{"formula": "C2N2S3", "sg": "#62", "case": "keeping the C2N2Se3 lattice", "xc": "GW (G0W0 from r2SCAN)", "calculated direct band gap [eV]": 5.310}
{"formula": "Rb2K2ZnP2", "sg": "#166", "case": "uniaxial strain ε = +3.6% along [1-100]", "xc": "RS-DDH", "calculated direct band gap [eV]": 1.988}
{"formula": "Y2GaAlN4", "sg": "C2/m", "case": "-1% uniaxial strain along [010]", "xc": "LDA", "calculated direct band gap [eV]": 1.609}
{"formula": "CSi5", "sg": "#21", "case": "+4.5% biaxial (010) strain at constant perpendicular cell length", "xc": "M05-2X", "calculated direct band gap [eV]": 2.530}
{"formula": "C26H26S2", "sg": "P-1", "xc": "SCC-DFTB+LJ (tight binding)", "calculated direct band gap [eV]": 2.806}
{"formula": "Zr3PtS6Se2", "sg": "P3m1", "case": "-1.5% biaxial strain in the (0001) plane", "xc": "rev-vdW-DF2", "calculated direct band gap [eV]": 1.015}
{"formula": "AgIn2F7", "sg": "#166", "case": "uniaxial strain ε = -1.5% along [0001]", "xc": "HSE06", "calculated direct band gap [eV]": 2.763, "strain energy [meV/atom]": 1.295, "applied uniaxial stress (σ > 0 for tension) [GPa]": -1.704}
{"formula": "Y3ScO6", "sg": "#146", "xc": "WC", "calculated direct band gap [eV]": 4.644}
{"formula": "PtSeS", "sg": "#6", "case": "Pm configuration, 46% heteroatomic pairs", "xc": "LDA", "calculated direct band gap [eV]": 0.731}
{"formula": "WInO4", "sg": "#164", "xc": "r2SCANh", "calculated direct band gap [eV]": 5.163}
{"formula": "C2H4N2Se2", "sg": "P21/c", "case": "at 1 GPa", "xc": "DD-r2SCANH", "calculated direct band gap [eV]": 3.474}
{"formula": "La2O3 (lanthana)", "sg": "#62", "case": "(100) biaxial strain, ε = +0.5%", "experiment": "La2O3 (C-form, Ia-3): optical gap = 5.6 eV (film, onset of strong absorption, UV absorption edge)", "xc": "r2SCAN+D3(BJ)", "calculated direct band gap [eV]": 3.174}